Simulation summary

When Br3Fr2I2Li3 (C2/m) is calculated with hybrid DFT (HSE06) (remark: doubtful: it includes the strain energy of another functional's geometry), the formation energy referenced to the C2/m phases of Fr2Li3I5 and Fr2Li3Br5 is 2.361 meV/atom.